DFT results

Y₃Rh₉Sn₃Si₂ [P6̄2m, hexagonal], electron carriers / HSE06+SOC / Seebeck coefficient α for a doping density of 1e+18/cm³ at 600 K: -8 μV/K / Seebeck coefficient α for a doping density of 1e+19/cm³ at 600 K: -8 μV/K
Li2B6O9F2 [Cc], electrons / HSE06+SOC / Seebeck coefficient α for a doping density of 1e+21/cm³ at 600 K: -27 μV/K
cubic perovskite AgZnF₃, positive charge carriers (holes) / HSE06+SOC / Seebeck coefficient α for a doping density of 1e+18/cm³ at 600 K: 910 μV/K / Seebeck coefficient α for a doping density of 1e+19/cm³ at 600 K: 712 μV/K / Seebeck coefficient α for a doping density of 1e+20/cm³ at 600 K: 513 μV/K / Seebeck coefficient α for a doping density of 1e+21/cm³ at 600 K: 316 μV/K
Fe₂TiSi [Fm3̄m, cubic], positive charge carriers (holes) / HSE06+SOC / Seebeck coefficient α for a doping density of 1e+18/cm³ at 600 K: 617 μV/K / Seebeck coefficient α for a doping density of 1e+19/cm³ at 600 K: 420 μV/K / Seebeck coefficient α for a doping density of 1e+20/cm³ at 600 K: 229 μV/K / Seebeck coefficient α for a doping density of 1e+21/cm³ at 600 K: 80 μV/K
Ba3ScTe5 [P63/mcm], holes / r²SCAN+SOC (remark: The undoped crystal's own electrons and holes change the coefficient by 10 μV/K or more up to 10²⁰ per cm³ at 300 K, up to 10²¹ at 600 K and up to 10²¹ at 900 K, and the second set's often at heavier doping and lower temperature too. Those values, of which some even have their sign reversed, hang on the overlap, and on giving electrons and holes the same relaxation time. r2SCAN can close a real gap. HSE06 gives these bands no gap) / Seebeck coefficient α for a doping density of 1e+18/cm³ at 600 K: -1 μV/K / Seebeck coefficient α for a doping density of 1e+19/cm³ at 600 K: -1 μV/K / Seebeck coefficient α for a doping density of 1e+21/cm³ at 600 K: -1 μV/K
Ge₃As₂Te₆ [R3m, rhombohedral], positive charge carriers (holes) / HSE06+SOC / Seebeck coefficient α for a doping density of 1e+21/cm³ at 600 K: 25 μV/K
BaIrIn4 [Pmma], electrons / HSE06+SOC / Seebeck coefficient α for a doping density of 1e+18/cm³ at 600 K: 9 μV/K / Seebeck coefficient α for a doping density of 1e+19/cm³ at 600 K: 9 μV/K / Seebeck coefficient α for a doping density of 1e+20/cm³ at 600 K: 9 μV/K
calcium dicarbide-III [C2/m, monoclinic], positive charge carriers (holes) / HSE06+SOC / Seebeck coefficient α for a doping density of 1e+18/cm³ at 600 K: 835 μV/K / Seebeck coefficient α for a doping density of 1e+19/cm³ at 600 K: 637 μV/K / Seebeck coefficient α for a doping density of 1e+20/cm³ at 600 K: 439 μV/K / Seebeck coefficient α for a doping density of 1e+21/cm³ at 600 K: 243 μV/K
nevskite (bismuth monoselenide), electron carriers / r²SCAN+SOC (remark: The undoped crystal's own electrons and holes change the coefficient by 10 μV/K or more up to 10²⁰ per cm³ at 300 K, up to 10²⁰ at 600 K and up to 10²⁰ at 900 K, and the second set's often at heavier doping and lower temperature too. Those values hang on the overlap, and on giving electrons and holes the same relaxation time. r2SCAN can close a real gap. HSE06 gives these bands no gap) / Seebeck coefficient α for a doping density of 1e+21/cm³ at 600 K: -47 μV/K
lutetium scandium oxide [P6₃/mmc, hexagonal], positive charge carriers (holes) / HSE06+SOC / Seebeck coefficient α for a doping density of 1e+18/cm³ at 600 K: 729 μV/K / Seebeck coefficient α for a doping density of 1e+19/cm³ at 600 K: 531 μV/K / Seebeck coefficient α for a doping density of 1e+20/cm³ at 600 K: 336 μV/K / Seebeck coefficient α for a doping density of 1e+21/cm³ at 600 K: 164 μV/K
Ca₅P₃F [P6₃/mcm, hexagonal], electron carriers / HSE06+SOC / Seebeck coefficient α for a doping density of 1e+18/cm³ at 600 K: -691 μV/K / Seebeck coefficient α for a doping density of 1e+19/cm³ at 600 K: -493 μV/K / Seebeck coefficient α for a doping density of 1e+20/cm³ at 600 K: -299 μV/K / Seebeck coefficient α for a doping density of 1e+21/cm³ at 600 K: -124 μV/K
LiTcO4·3H2O [P63mc], holes / HSE06+SOC (remark: The holes are so heavy that they may hop rather than move in bands, which the calculation assumes) / Seebeck coefficient α for a doping density of 1e+18/cm³ at 600 K: 870 μV/K / Seebeck coefficient α for a doping density of 1e+19/cm³ at 600 K: 671 μV/K / Seebeck coefficient α for a doping density of 1e+20/cm³ at 600 K: 472 μV/K / Seebeck coefficient α for a doping density of 1e+21/cm³ at 600 K: 270 μV/K
MgP4O11 [P21/c], holes / r²SCAN+SOC (remark: The holes are so heavy that they may hop rather than move in bands, which the calculation assumes) / Seebeck coefficient α for a doping density of 1e+18/cm³ at 600 K: 778 μV/K / Seebeck coefficient α for a doping density of 1e+19/cm³ at 600 K: 579 μV/K / Seebeck coefficient α for a doping density of 1e+20/cm³ at 600 K: 380 μV/K / Seebeck coefficient α for a doping density of 1e+21/cm³ at 600 K: 176 μV/K
BaMg₂Sn₂ [P4/nmm, tetragonal], positive charge carriers (holes) / r²SCAN+SOC (remark: The undoped crystal's own electrons and holes change the coefficient by 10 μV/K or more up to 10²¹ per cm³ at 300 K, up to 10²¹ at 600 K and up to 10²¹ at 900 K, and the second set's often at heavier doping and lower temperature too. Those values, of which some even have their sign reversed, hang on the overlap, and on giving electrons and holes the same relaxation time. r2SCAN can close a real gap. HSE06 gives these bands no gap) / Seebeck coefficient α for a doping density of 1e+18/cm³ at 600 K: 3 μV/K / Seebeck coefficient α for a doping density of 1e+19/cm³ at 600 K: 3 μV/K
ScInO3 [P63/mmc], holes / HSE06+SOC / Seebeck coefficient α for a doping density of 1e+18/cm³ at 600 K: 880 μV/K / Seebeck coefficient α for a doping density of 1e+19/cm³ at 600 K: 682 μV/K / Seebeck coefficient α for a doping density of 1e+20/cm³ at 600 K: 484 μV/K / Seebeck coefficient α for a doping density of 1e+21/cm³ at 600 K: 288 μV/K
14H-carborundum, electron carriers / r²SCAN+SOC / Seebeck coefficient α for a doping density of 1e+18/cm³ at 600 K: -569 μV/K / Seebeck coefficient α for a doping density of 1e+19/cm³ at 600 K: -372 μV/K / Seebeck coefficient α for a doping density of 1e+20/cm³ at 600 K: -186 μV/K / Seebeck coefficient α for a doping density of 1e+21/cm³ at 600 K: -63 μV/K
BaSc₂Si₃O₁₀ [P2₁/m, monoclinic], electron carriers / HSE06+SOC (remark: The electrons are so heavy that they may hop rather than move in bands, which the calculation assumes) / Seebeck coefficient α for a doping density of 1e+18/cm³ at 600 K: -840 μV/K / Seebeck coefficient α for a doping density of 1e+19/cm³ at 600 K: -641 μV/K / Seebeck coefficient α for a doping density of 1e+20/cm³ at 600 K: -443 μV/K / Seebeck coefficient α for a doping density of 1e+21/cm³ at 600 K: -245 μV/K
Y₆NiBr₁₀ [P1̄, triclinic], positive charge carriers (holes) / r²SCAN+SOC (remark: The undoped crystal's own electrons and holes change the coefficient by 10 μV/K or more up to 10¹⁹ per cm³ at 600 K and up to 10²⁰ at 900 K, and the second set's often at heavier doping and lower temperature too. Those values, of which some even have their sign reversed, hang on the gap, and on giving electrons and holes the same relaxation time. r2SCAN usually makes a gap too narrow. HSE06 gives these bands a gap of 0.86 eV) / Seebeck coefficient α for a doping density of 1e+18/cm³ at 600 K: 18 μV/K
half-Heusler TaFeSb [F-43m], holes / HSE06+SOC / Seebeck coefficient α for a doping density of 1e+18/cm³ at 600 K: 753 μV/K / Seebeck coefficient α for a doping density of 1e+19/cm³ at 600 K: 555 μV/K / Seebeck coefficient α for a doping density of 1e+20/cm³ at 600 K: 358 μV/K / Seebeck coefficient α for a doping density of 1e+21/cm³ at 600 K: 173 μV/K
Bi₂In₂Se₅ [P3̄m1, trigonal], positive charge carriers (holes) / r²SCAN+SOC (remark: The undoped crystal's own electrons and holes change the coefficient by 10 μV/K or more up to 10²⁰ per cm³ at 300 K, up to 10²¹ at 600 K and up to 10²¹ at 900 K, and the second set's often at heavier doping and lower temperature too. Those values, of which some even have their sign reversed, hang on the overlap, and on giving electrons and holes the same relaxation time. r2SCAN can close a real gap. HSE06 gives these bands no gap) / Seebeck coefficient α for a doping density of 1e+18/cm³ at 600 K: 4 μV/K
marcasite iron ditelluride, electron carriers / HSE06+SOC / Seebeck coefficient α for a doping density of 1e+18/cm³ at 600 K: -765 μV/K / Seebeck coefficient α for a doping density of 1e+19/cm³ at 600 K: -568 μV/K / Seebeck coefficient α for a doping density of 1e+20/cm³ at 600 K: -374 μV/K / Seebeck coefficient α for a doping density of 1e+21/cm³ at 600 K: -204 μV/K
Sr2GeSe2S2 [Ama2], electrons / HSE06+SOC / Seebeck coefficient α for a doping density of 1e+21/cm³ at 600 K: -32 μV/K
MoAl5 [P6322], holes / HSE06+SOC / Seebeck coefficient α for a doping density of 1e+18/cm³ at 600 K: 5 μV/K / Seebeck coefficient α for a doping density of 1e+19/cm³ at 600 K: 5 μV/K / Seebeck coefficient α for a doping density of 1e+20/cm³ at 600 K: 5 μV/K
PdO2 [Pnnm], holes / HSE06+SOC / Seebeck coefficient α for a doping density of 1e+18/cm³ at 600 K: 788 μV/K / Seebeck coefficient α for a doping density of 1e+19/cm³ at 600 K: 590 μV/K / Seebeck coefficient α for a doping density of 1e+20/cm³ at 600 K: 396 μV/K / Seebeck coefficient α for a doping density of 1e+21/cm³ at 600 K: 230 μV/K
kyawthuite (bismuth antimonate), positive charge carriers (holes) / HSE06+SOC / Seebeck coefficient α for a doping density of 1e+18/cm³ at 600 K: 822 μV/K / Seebeck coefficient α for a doping density of 1e+19/cm³ at 600 K: 623 μV/K / Seebeck coefficient α for a doping density of 1e+20/cm³ at 600 K: 425 μV/K / Seebeck coefficient α for a doping density of 1e+21/cm³ at 600 K: 225 μV/K
lutetium orthoaluminate [Imma, orthorhombic], positive charge carriers (holes) / HSE06+SOC / Seebeck coefficient α for a doping density of 1e+18/cm³ at 600 K: 716 μV/K / Seebeck coefficient α for a doping density of 1e+19/cm³ at 600 K: 519 μV/K / Seebeck coefficient α for a doping density of 1e+20/cm³ at 600 K: 325 μV/K / Seebeck coefficient α for a doping density of 1e+21/cm³ at 600 K: 159 μV/K
Lu₃ScO₆ [R3̄, rhombohedral], positive charge carriers (holes) / HSE06+SOC / Seebeck coefficient α for a doping density of 1e+18/cm³ at 600 K: 818 μV/K / Seebeck coefficient α for a doping density of 1e+19/cm³ at 600 K: 620 μV/K / Seebeck coefficient α for a doping density of 1e+20/cm³ at 600 K: 422 μV/K / Seebeck coefficient α for a doping density of 1e+21/cm³ at 600 K: 228 μV/K
boron trisulfide [P2₁/c, monoclinic], positive charge carriers (holes) / r²SCAN+SOC / Seebeck coefficient α for a doping density of 1e+18/cm³ at 600 K: 667 μV/K / Seebeck coefficient α for a doping density of 1e+19/cm³ at 600 K: 469 μV/K / Seebeck coefficient α for a doping density of 1e+20/cm³ at 600 K: 275 μV/K / Seebeck coefficient α for a doping density of 1e+21/cm³ at 600 K: 122 μV/K
SrPd3O4 [Pm-3n], electrons / HSE06+SOC / Seebeck coefficient α for a doping density of 1e+18/cm³ at 600 K: -115 μV/K / Seebeck coefficient α for a doping density of 1e+19/cm³ at 600 K: -212 μV/K / Seebeck coefficient α for a doping density of 1e+20/cm³ at 600 K: -120 μV/K
lithium strontium orthosilicate [P3₁21, trigonal], positive charge carriers (holes) / HSE06+SOC (remark: The holes are so heavy that they may hop rather than move in bands, which the calculation assumes) / Seebeck coefficient α for a doping density of 1e+18/cm³ at 600 K: 829 μV/K / Seebeck coefficient α for a doping density of 1e+19/cm³ at 600 K: 631 μV/K / Seebeck coefficient α for a doping density of 1e+20/cm³ at 600 K: 433 μV/K / Seebeck coefficient α for a doping density of 1e+21/cm³ at 600 K: 240 μV/K
Ba₅Sb₂OSe [P4/mmm, tetragonal], electron carriers / HSE06+SOC / Seebeck coefficient α for a doping density of 1e+18/cm³ at 600 K: -440 μV/K / Seebeck coefficient α for a doping density of 1e+19/cm³ at 600 K: -248 μV/K / Seebeck coefficient α for a doping density of 1e+20/cm³ at 600 K: -97 μV/K
Ru2TiGe [Fm-3m], electrons / HSE06+SOC / Seebeck coefficient α for a doping density of 1e+18/cm³ at 600 K: -670 μV/K / Seebeck coefficient α for a doping density of 1e+19/cm³ at 600 K: -503 μV/K / Seebeck coefficient α for a doping density of 1e+20/cm³ at 600 K: -320 μV/K / Seebeck coefficient α for a doping density of 1e+21/cm³ at 600 K: -190 μV/K